We ran r2SCAN+rVV10 on bromine-doped 2H-MoSe$_{2}$ (P63/mmc) at a doping level of 5.0×10²⁰ atoms/cm³ (1.56% Se-site substitution) (bulk layered crystal, periodic array of neutral dopants, at the undoped r2SCAN+rVV10 lattice, site symmetry 3m) (remark: not checked against measurements; the moment in the relaxation may come from a coarse k-mesh) and found that its spin magnetic moment per dopant atom is 0.26 μB.

When β-Ga2O3 (C2/m) with W on 8.33% of the Ga sites (3.2×10²¹ cm⁻³) (periodic array of neutral dopants, site beside 6 O, at the undoped r2SCAN lattice, site symmetry m, no spin-orbit coupling) is calculated with r2SCAN (remark: not checked against measurements; dopant states pin the Fermi level, so the carrier count is an estimate), the spin magnetic moment per dopant atom is 2.93 μB, the spin magnetic moment at the W site is 2.24 μB and the spin moment on the atoms adjacent to W is 0.12 μB.

We ran TASK on r2SCAN geometries on B-doped 4H-SiC (P6₃mc, 1.3×10²¹ cm⁻³, 2.78% of C sites substituted) (ordered array of neutral impurities on quasi-cubic (k) sites, 4 nearest-neighbor Si, pure host's r2SCAN lattice, local symmetry 3m, spin-orbit coupling neglected) (remark: not checked against measurements; another form is close in energy, and other methods may prefer it; its carriers are neither clearly free nor bound) and found that its spin magnetic moment per dopant atom is 0.65 μB, its spin magnetic moment at the B site is 0.12 μB and its spin moment on the atoms adjacent to B is 0.07 μB.

We ran TASK on r2SCAN+rVV10 geometries on bromine-doped 2H-WS$_{2}$ (P63/mmc) at a doping level of 7.7×10²⁰ atoms/cm³ (2.08% S-site substitution) (neutral dopants periodically arranged in the layered bulk, cell fixed to the undoped r2SCAN+rVV10 one, spin-orbit interaction omitted) (remark: not checked against measurements; its carriers are neither clearly free nor bound) and found that its spin magnetic moment per dopant atom is 0.67 μB, its spin magnetic moment at the Br site is 0.03 μB and its spin moment on the atoms adjacent to Br is 0.47 μB.

We ran HSE06 on r2SCAN geometries on hexagonal ZnO (P63mc) with Mo substituting for 6.25% of the Zn atoms (2.6×10²¹ cm⁻³) (neutral dopants on a regular lattice, r2SCAN cell of the dopant-free crystal, SOC off) (remark: not checked against measurements; its carriers are neither clearly free nor bound) and found that its spin magnetic moment per dopant atom is 3.31 μB, its spin magnetic moment at the Mo site is 2.46 μB and its spin moment on the atoms adjacent to Mo is 0.15 μB.

When In-doped 4H-SiC (P6₃mc, 1.3×10²¹ cm⁻³, 2.78% of C sites substituted) (neutral dopant in a periodic supercell, hexagonal site with 4 Si neighbors, undoped r2SCAN lattice parameters, 3m site symmetry, without SOC) is calculated with TASK on r2SCAN geometries (remark: not checked against measurements; another form is close in energy, and other methods may prefer it), the spin magnetic moment per dopant atom is 0.71 μB, the spin magnetic moment at the In site is 0.19 μB and the spin moment on the atoms adjacent to In is 0.14 μB.

When R3m InGaZnO$_{4}$ with 25% of the In atoms replaced by Ta (3.1×10²¹ cm⁻³) (host crystal with unmixed Ga and Zn layers at its undoped r2SCAN lattice constants, regularly spaced neutral dopants, without spin-orbit effects) is calculated with LAK on r2SCAN geometries (remark: not checked against measurements), the spin magnetic moment per dopant atom is 0.95 μB, the spin magnetic moment at the Ta site is 0.70 μB and the spin moment on the atoms adjacent to Ta is -0.01 μB.

When 4H-SiC:N (P63mc, 1.56% of Si sites, [N] = 7.6×10²⁰ cm⁻³) (dopants: neutral and periodic, site: quasi-cubic, neighbors: 4 C, lattice: undoped r2SCAN, site symmetry: m, SOC: off) is calculated with TASK on r2SCAN geometries (remark: not checked against measurements; another form is close in energy, and other methods may prefer it), the spin magnetic moment per dopant atom is 1 μB, the spin magnetic moment at the N site is 0.26 μB and the spin moment on the atoms adjacent to N is 0.27 μB.

When R3m InGaZnO$_{4}$ with 25% of the Ga atoms replaced by Ce (3.1×10²¹ cm⁻³) (host crystal with unmixed Ga and Zn layers at its undoped r2SCAN lattice constants, regularly spaced neutral dopants, without spin-orbit effects) is calculated with LAK on r2SCAN geometries (remark: not checked against measurements; dopant states pin the Fermi level, so the carrier count is an estimate), the spin magnetic moment per dopant atom is 0.84 μB, the spin magnetic moment at the Ce site is 0.69 μB and the spin moment on the atoms adjacent to Ce is -0.04 μB.

We ran r2SCAN on In-substituted 3C-SiC (F-43m) at a doping level of 1.8×10²¹ atoms/cm³ (3.7% of C lattice positions) (neutral dopants on a regular lattice, r2SCAN cell of the dopant-free crystal, SOC off) (remark: not checked against measurements) and found that its spin magnetic moment per dopant atom is 0.31 μB, its spin magnetic moment at the In site is 0.07 μB and its spin moment on the atoms adjacent to In is 0.06 μB.

When InP (F-43m) at a substitutional C doping level of 6.1×10²⁰ cm⁻³ (In-site dopant fraction x = 3.12%) (periodic array of neutral dopants, at the undoped r2SCAN+rVV10 lattice, site symmetry 3m, no spin-orbit coupling) is calculated with TASK on r2SCAN geometries (remark: not checked against measurements; another form is close in energy, and other methods may prefer it), the spin magnetic moment per dopant atom is 1 μB, the spin magnetic moment at the C site is 0.36 μB and the spin moment on the atoms adjacent to C is -0.01 μB.

We ran TASK on r2SCAN geometries on 4H-SiC (P63mc) with Al on 1.56% of the C sites (7.6×10²⁰ cm⁻³) (periodic array of neutral dopants, site beside 4 Si (hexagonal), at the undoped r2SCAN lattice, site symmetry 3m, no spin-orbit coupling) (remark: not checked against measurements; another form is close in energy, and other methods may prefer it) and found that its spin magnetic moment per dopant atom is 1 μB, its spin magnetic moment at the Al site is 0.15 μB and its spin moment on the atoms adjacent to Al is 0.20 μB.